Computed values

| crystal | symmetry | theory | electron density of states mass [m_e] | effective density of conduction states at 300 K [per cm³] | distance to the next conduction band [eV] | hole mass [m_e] | hole density of states mass [m_e] | effective density of valence states at 300 K [per cm³] |
|---|---|---|---|---|---|---|---|---|
| Cs2RbBiCl6 | P2_1/c | r2SCAN+rVV10 | 1.5 | 4.5e+19 | 0.01 | 3.8 | 4.9 | 2.7e+20 |
| Cs3BaPb2Cl9 | P-3m1 | r2SCAN+rVV10 | 0.59 | 1.1e+19 | 0.13 | 0.68 | 0.62 | 1.2e+19 |